DFT results

[ωB97M-V//ωB97X-D3(BJ)] gaseous LaCl2(NMe3), name: dichloro(trimethylamine)lanthanum (remark: not checked against measurements): adiabatic IP = 4.88 eV
[ωB97M-V//ωB97X-D3(BJ)] gaseous Si(OMe)2(dmp), name: (3-dimethylaminopropyl)dimethoxosilicon (remark: not checked against measurements): adiabatic IP = 3.51 eV
[B2GP-PLYP-D3(BJ)//ωB97X-D3(BJ)] gaseous V(NtBu)I3, name: (tert-butylimido)triiodovanadium (remark: not checked against measurements): adiabatic IP = 8.80 eV
[ωB97M-V//ωB97X-D3(BJ)] gaseous Mn(C2Me2)(CO), name: (2-butyne)(carbonyl)manganese (remark: not checked against measurements; spin-contaminated): adiabatic IP = 5.60 eV
[B2GP-PLYP-D3(BJ)//ωB97X-D3(BJ)] gaseous BH2(NiPr2), name: (diisopropylamino)borane (remark: not checked against measurements): adiabatic IP = 8.60 eV
[PBE0-D3(BJ)//ωB97X-D3(BJ)] gaseous TeH(OtBu), name: (tert-butoxo)hydridotellurium (remark: not checked against measurements; the ion is at best metastable): adiabatic IP = 7.85 eV
[ωB97M-V//ωB97X-D3(BJ)] gaseous Co(CO)(py), name: carbonyl(pyridine)cobalt (remark: not checked against measurements): adiabatic IP = 5.38 eV
[ωB97M-V//ωB97X-D3(BJ)] gaseous ScCl2(PMe3), name: dichloro(trimethylphosphine)scandium (remark: not checked against measurements): adiabatic IP = 5.83 eV